Simulation summary

Crystal	Case	Theory	Remark	Zr Bader charge (ground state) [e]	Bader charge of Zr with the core hole (hole charge included) [e]	Initial-state ΔBE(Zr 3d5/2) range across like atoms (max − min) [eV]
bare monoclinic ZrO2(-111)	surface Zr atom (bonded to 6 O, and to O of the adsorbate; 0.8 Å below the adsorbate-free surface's top heavy atom; one of 2 alike) beside intact adsorbed HCOOH, coverage 0.75 per nm²	r2SCAN on r2SCAN+rVV10 geometries	at best metastable, as a reacted form is lower	2.64	2.70	0.13